First-principles data

Within r²SCAN+rVV10, a 2D sheet of RhPCl2 (P3m1) (1 ML) (remark: doubtful) is found to have an ionization energy of 7.41 eV.

A (010)-oriented surface of Ga2SeTe2 (Cc) (d_slab = 7.0 Å) was studied in HSE, where its ionization energy equals 5.05 eV.

Within HSE, a (100)-oriented surface of Al5As3Sb2 (Imm2) (d_slab = 8.3 Å) is found to have an ionization energy of 5.61 eV.

Within r²SCAN, a (111)-oriented surface of Ra2Sn (Fm-3m) (d_slab = 19.6 Å) is found to have an ionization energy of 2.04 eV.

Within HSE, a neutral V_Se center in a sheet of InSbSeTe2 (35-atom supercell) (remark: doubtful) is found to have an ionization energy of 5.48 eV.

Within GGA-PBEsol, the (010) surface of Tl5Cl3Br2 (C2/m) (8.8 Å film) is found to have an ionization energy of 5.37 eV.

A (11-20)-oriented surface of CsClF6 (R-3m) (d_slab = 5.7 Å) was studied in PBEsol+D3, where its ionization energy equals 7.55 eV.

A (100)-oriented surface of CoVO4 (C2/m) (d_slab = 11.0 Å) was studied in r²SCAN+rVV10, where its ionization energy equals 8.23 eV.

A (11-20)-oriented surface of K6O2Se (P-31m) (d_slab = 6.9 Å) was studied in HSE, where its ionization energy equals 2.68 eV.

Within r²SCAN+D3(BJ), a 2D sheet of InGaS2Se (Cmc21) (layer count 3) is found to have an ionization energy of 6.67 eV.

A sheet of WSSe (Pmma) (1 layer) was studied in GGA-PBEsol, where its ionization energy equals 5.43 eV.

Within HSEsol, a 2D sheet of SnPt2Se6 (P-31m) (layer count 2) is found to have an ionization energy of 6.21 eV.

Within r²SCAN, a (11-20) film of Sr2AsI (about 9 Å thick (on the ordered crystal's own axes), with P for the outermost As) is found to have an ionization energy of 3.48 eV.

A (001)-oriented surface of dilithium oxide (P42/mnm) (d_slab = 13.8 Å) was studied in GGA-PBEsol, where its ionization energy equals 4.89 eV.

A (010)-oriented surface of tristrontium diarsenide (Immm) (d_slab = 11.9 Å) was studied in GGA-PBEsol, where its ionization energy equals 3.04 eV.

Within DFT-LDA, the (100) surface of Cs2MoOCl5 (I4mm) (14.3 Å film) is found to have an ionization energy of 5.15 eV.